DFT results

crystal & symmetry & case & method & remark & result \\
\hline
Ga3B3As4Bi2 & P3m1 & on the lattice of Ga3B3As4Sb2 & PBEsol & - & density of states within about 0.4 eV of the Fermi level 0.187 states/eV per atom \\
rhombohedral Al$_{4}$PtRu$_{3}$ & R$\bar{3}$m, rhombohedral & biaxially strained by +1.5% in the (0001) plane, cell otherwise fixed & PBEsol & - & energy relative to the unstrained cell 9.176 meV/atom; mean in-plane stress, positive in tension 7.305 GPa \\
tetragonal NbNaCs$_{2}$OBr$_{5}$ & I4mm, tetragonal & - & MGGAC & doubtful: the average over energy may be far from the value at the Fermi level itself, and can even change the other way & density of states within about 0.2 eV of the Fermi level 0.511 states/eV per atom \\
trigonal ZrTi$_{2}$S$_{2}$Se$_{4}$ & P3m1, trigonal & - & r2SCAN+D3(BJ) & doubtful & lattice constant c 19.35 Å \\